At the revPBE level, Te-site Se ($\mathrm{Se_{Te}}$) (site 3 of 3) in Au$_{2}$PTe$_{3}$I$_{2}$ (space group Pm) (16.7% Se-doped, at a (001) biaxial strain of -1% (ordered structure's axes)) (remark: doubtful) shows an average DOS within approximately ±0.4 eV of the Fermi level of 0.387 states/eV per atom.
At the PBE level, a FeCoPd(100) slab (space group I4mm) (film thickness 4.3 Å) shows a total magnetic moment per atom of 1.8 μ_B/atom.